Calculated properties

Crystal & Symmetry & Theory & States at the Fermi level [per eV per atom] \\
\hline
Fe3NiPt4 & Pmma, No. 51 & DFT-r2SCAN & 0.46 \\
AgAu7Ga2Sn2 & I4/mmm, No. 139 & DFT-r2SCAN & 0.31 \\
Pd3Pt2In & P2_1/m, No. 11 & DFT-r2SCAN & 0.79 \\
LaPd3Al2 & Cmcm, No. 63 & DFT-r2SCAN & 0.50 \\
Y4GaAl12 & Im-3m, No. 229 & DFT-r2SCAN & 0.38 \\
Nb2IrSi2 & C2/m, No. 12 & DFT-r2SCAN & 0.36 \\
TiS5 & Cmcm, No. 63 & r2SCAN+rVV10 & 0.005 \\
Sr4RhPt & C2/c & DFT-r2SCAN & 0.44 \\
Ti2Ni2Ir2GaAl & P-4m2, No. 115 & DFT-r2SCAN & 0.34 \\
FeNb2VSe10 & Pm, No. 6 & r2SCAN+rVV10 & 0.33 \\
Yb5Sn3 & I4/mcm, No. 140 & DFT-r2SCAN & 1.71 \\
TaNiB3 & Cmcm, No. 63 & DFT-r2SCAN & 0.39 \\
D022 NbPd3 & I4/mmm, No. 139 & DFT-r2SCAN & 0.46 \\
Ba2PtInO6 & Fm-3m, No. 225 & DFT-r2SCAN & 0.51 \\
Ti2Pd3Sb & C2/m, No. 12 & DFT-r2SCAN & 0.76 \\
Sc2MnGeC & P4/mmm, No. 123 & DFT-r2SCAN & 0.15 \\
Ca2Ag4GaAl3 & P-4m2, No. 115 & DFT-r2SCAN & 0.43 \\
K3LiAuO4 & C2/c, No. 15 & DFT-r2SCAN & 0.80 \\
Mn2CrSe4 & P-1 & DFT-r2SCAN & 0.16 \\
WRuPt4 & C2/m, No. 12 & DFT-r2SCAN & 0.84 \\
Mg2MoRh5B2 & P4/mbm, No. 127 & DFT-r2SCAN & 0.34 \\
Zn9In3Ga2 & Immm & DFT-r2SCAN & 0.32 \\
Co2AuS4 & Fd-3m, No. 227 & DFT-r2SCAN & 0.46 \\
Ti3NiZn2 & P4/mmm, No. 123 & DFT-r2SCAN & 0.43 \\